DFT results

When the (001) surface of ZnS2 (zinc sulfide) [No. 205] (film thickness 9.0 Å) is calculated with PW91, the surface energy σ is 0.32 J/m². We ran PBE on the (11-20) surface of MoN (molybdenum nitride) [No. 194] (film thickness 5.7 Å) and found that its surface energy σ is 2.20 J/m². We ran RPBE on the (100) surface of TiCoSi [Pnma] (12.2 Å film) (remark: doubtful: it includes the strain energy of another functional's geometry) and found that its surface energy σ is 2.49 J/m². We ran PBEsol on the (001) surface of FeSi-type RuSi [P213] (4.7 Å film) and found that its surface energy σ is 2.32 J/m². When the (100) surface of SrCaGe [Pnma] (8.2 Å film) is calculated with r²SCAN (remark: doubtful: it includes the strain energy of another functional's geometry), the surface energy σ is 0.69 J/m². We ran rev-vdW-DF2 on the (11-20) surface of Cs6O2ICl [P-6m2] (16.2 Å film) (remark: doubtful: it includes the strain energy of another functional's geometry) and found that its surface energy σ is 0.14 J/m². We ran PBEsol on the (010) surface of TiTaSi4 (titanium tantalum silicide) [No. 38] (film thickness 3.5 Å) and found that its surface energy σ is 2.23 J/m². When the (100) surface of NaAg2SbS4 [I-42m] (15.2 Å film) is calculated with PBE+D3(BJ) (remark: doubtful: it includes the strain energy of another functional's geometry), the surface energy σ is 0.52 J/m². We ran PBE on the (001) surface of Co-Al-Bi compound Co2AlBi [No. 4] (film thickness 15.0 Å) and found that its surface energy σ is 0.81 J/m². We ran TPSS on the (110) surface of LiInO2 [I41/amd] (6.1 Å film) (remark: doubtful: it includes the strain energy of another functional's geometry) and found that its surface energy σ is 1.39 J/m². When the (11-20) surface of delafossite LaCuO2 [R-3m] (7.6 Å film) is calculated with SevenNet-0 (machine-learned potential), the surface energy σ is 0.64 J/m². When the (11-20) surface of MoTiC2 (molybdenum titanium carbide) [No. 187] (film thickness 7.1 Å) is calculated with PBEsol, the surface energy σ is 2.37 J/m². We ran WC on the (11-20) surface of theta-TaN [No. 187] (film thickness 7.3 Å) (remark: doubtful: it includes the strain energy of another functional's geometry) and found that its surface energy σ is 3.67 J/m². We ran PET-MAD-S 1.6 (machine-learned potential) on the (110) surface of Cs2RbI3 [I4/mmm] (15.1 Å film) and found that its surface energy σ is 0.10 J/m². When the (010) surface of InGa2P3 (indium gallium phosphide) [No. 44] (film thickness 11.8 Å) is calculated with PBEsol, the surface energy σ is 0.83 J/m². We ran PBEsol on the (100) surface of SiC [No. 12] (film thickness 5.0 Å) and found that its surface energy σ is 1.91 J/m². In experiments on SiC (phase not stated), the mean surface energy is 2.8 J/m² (ceramic).